Within HSE06, Ni in an interstitial position in wurtzite aluminum nitride (net charge: +2, number of unpaired electrons: 2) is found to have a distance from Ni to N (the 3 nearest N) of 2.04 Å, a stretching force constant between Ni and N (the 3 nearest N) of 5.9 eV/Å², a distance from Ni to Al (the 3 nearest Al) of 2.21 Å, a stretching force constant between Ni and Al (the 3 nearest Al) of 10.5 eV/Å², a distance from Ni to N (the 4th to 6th nearest N) of 2.24 Å and a stretching force constant between Ni and N (the 4th to 6th nearest N) of 0.6 eV/Å².